According to r2SCAN molecular dynamics, the recoil ejection of SiHCl from the surface of HCl-modified H:Si0.5Ge0.5(100)-(2×1) (3.3 added HCl/nm², originally one H per dimer atom) (COM kick to SiHCl along the outward normal, E_recoil = 5.953 eV, 2 Si-Ge bonds to slab, group's Si at depth 3.49 Å from topmost atom, A_cell = 1.22 nm², T = 0 K, one run) has a magnetic moment within the SiHCl's atomic spheres (at 244 fs) of 0.00 μB.